First-principles data

* Cl5Pa (No. 15), hafnium replacing protactinium (Hf_Pa), 25% Hf-doped: rVV10 net spin moment of the cell 1 μB, largest spin moment on one atom 0.354 μB
* γ-InSe (R3m), Ge substituting for In (site 1 of 2), 1 in 14: PBE+D3(BJ) (remark: doubtful) net spin moment of the cell 0.407 μB, largest spin moment on one atom 0.047 μB